Simulation summary

Task: estimate the HSE06 + one-dimensional multiphonon theory result for Cr on Ga's site in β-Ga2O3 (C2/m) (on the Ga site with 6 O neighbours at a mean 2.00 Å, net spin 2 μB at charge +1 and 3 μB at charge 0) (remark: the host also self-traps holes; such values missed their lab check badly, and real capture can be far faster).
Answer: direct multiphonon capture cross-section at 300 K (hole capture at charge 0) 5e-16 cm², direct multiphonon capture cross-section at 150 K (hole capture at charge 0) 6.7e-16 cm², direct multiphonon capture cross-section at 450 K (hole capture at charge 0) 4.3e-16 cm², direct multiphonon capture coefficient at 300 K (hole capture at charge 0) 3e-09 cm³/s and activation energy of the capture cross-section near 300 K (hole capture at charge 0) -0.01 eV

Task: estimate the DD-r²SCAN + one-dimensional multiphonon theory with HSE06 coupling result for a substitutional Se impurity at the O site in alpha-quartz SiO₂ (P3₂21) (net spin 2 μB at charge +2 and 1 μB at charge +1, in a metastable form at charge +2) (remark: the carrier changes its orbital on the way; one vibration describes it poorly; the repulsion is overstated; such values missed their lab check badly, and real capture can be far faster).
Answer: direct multiphonon capture cross-section at 300 K (hole capture at charge +1) 2.9e-24 cm²

Task: estimate the r²SCAN + one-dimensional multiphonon theory with HSE06 coupling result for a substitutional F impurity at the N site in wurtzite GaN (P6₃mc) (net spin 0 μB at charge +2 and 1 μB at charge +1) (remark: one charge is never the lowest (negative U); one vibration describes it poorly; from an extrapolated curve; near or past the s-wave limit, so it only shows fast capture; such values missed their lab check badly, and real capture can be far faster).
Answer: direct multiphonon capture cross-section at 300 K (electron capture at charge +2) 3.1e-15 cm²

Q: What does HSE06 + one-dimensional multiphonon theory give for a substitutional Ag impurity at the Ga site in InGaZnO₄ (indium gallium zinc oxide) (P2/m) (with its cations ordered, net spin 1 μB at charge +1 and 0 μB at charge 0) (remark: other routes probably dominate; such values missed their lab check badly, and real capture can be far faster)?
A: The direct multiphonon capture cross-section at 300 K (hole capture at charge 0) is 3.3e-18 cm², the direct multiphonon capture cross-section at 150 K (hole capture at charge 0) is 1.5e-18 cm², the direct multiphonon capture cross-section at 450 K (hole capture at charge 0) is 4.6e-18 cm², the direct multiphonon capture coefficient at 300 K (hole capture at charge 0) is 2.7e-11 cm³/s and the activation energy of the capture cross-section near 300 K (hole capture at charge 0) is 0.03 eV.